Calculated properties

Within PBEsol, an indium-for-titanium substitution (InTi) (site 1 of 2) in ordered Hf₀.₂₅Ti₀.₇₅O₂ in C222 (1 in 9) is found to have a substitution energy of 7.02 eV.

Within PBE, a chlorine-for-selenium substitution (ClSe) in CdZnSeTe in R3m (1 in 7) is found to have a substitution energy of 0.63 eV.

Within MACE-MPA-0 (machine-learned potential), a tin-for-titanium substitution (SnTi) in CuTi₂S₄ in I4₁/amd (1 in 8) is found to have a substitution energy of 2.70 eV.

An aluminum-for-silicon substitution (AlSi) in LaRuSi in P4/nmm (1 in 8) was studied in PBE, where its substitution energy equals 0.97 eV.